DFT results

Ga2BAs3 (11-20) surface (P3m1), 5.8-Å-thick slab / PBE+D3(BJ) (remark: doubtful: it includes the strain energy of another functional's geometry) / surface energy γ: 0.77 J/m²
NiAg3 (111) surface (Pm-3m), 4.5-Å-thick slab / DFT (PBEsol) / surface energy γ: 1.19 J/m²
InBeN (Cmce), (001) surface, 10.1 Å film / r2SCAN meta-GGA (remark: doubtful: it includes the strain energy of another functional's geometry) / surface energy γ: 1.57 J/m²
marcasite RuP2 (100) surface, 10.2-Å-thick slab / DFT (PBE) (remark: doubtful: it includes the strain energy of another functional's geometry) / surface energy γ: 2.41 J/m²
NaIn2 (P6/mmm), (10-11) surface, 11.1 Å film / DFT (PBE) / surface energy γ: 0.31 J/m²
CoPtNi (001) surface (P2/m), 6.4-Å-thick slab / vdW-DF-cx (remark: doubtful: it includes the strain energy of another functional's geometry) / surface energy γ: 2.15 J/m²
GaAlN2 (11-20) surface (P3m1), 6.3-Å-thick slab / SevenNet-l3i5 (machine-learned potential) / surface energy γ: 1.88 J/m²
Li3As (111) surface (Pm-3m), 4.5-Å-thick slab / DFT-LDA (remark: doubtful: it includes the strain energy of another functional's geometry) / surface energy γ: 0.55 J/m²